Computed values

| compound | case | theory | remark | transition-state energy (relative to the free gas and the empty glass) [eV] | activation barrier (from the molecule's lowest state beside the bond) [eV] |
|---|---|---|---|---|---|
| ordinary-density a-SiO2 constructed with a bond-switching algorithm | reaction Si-O + HBr → Si-Br + H-O of one molecule with one Si-O bond, one site chosen for a low-lying TS, d(Si–O) = 1.64 Å, ∠Si–O–Si = 113°, 4 O on the attacked Si, 2 Si on the leaving O | r2SCAN+rVV10 | barely checked against measurements; the glass is a bond-switching model; probably about 0.2 eV too low, to judge by coupled cluster on molecules; the highest of 2 saddles | 0.63 | 0.89 |